DFT results

compound	symmetry	case	functional	result
TaTi5WCo5 intermetallic	No. 44	-	DFT (PBEsol)	density of states N(E) averaged over approximately E_F ± 0.4 eV 1.004 states/eV per atom; spin polarization near E_F 7.76 %; largest local magnetic moment (spin contribution) 0.635 μ_B; mixing energy relative to Ti6WCo5 and Ta6WCo5 in the Immm structure -1.453 meV atom⁻¹
L12 MnPt3	Pm-3m	Co substituting for Mn, 11.1% Co	PBEsol+SOC	density of states N(E) averaged over approximately E_F ± 0.4 eV 0.901 states/eV per atom; total magnetization of the cell 36.65 μ_B; largest local magnetic moment (spin contribution) 3.654 μ_B; largest single-atom μ_orb (magnitude) 0.061 μ_B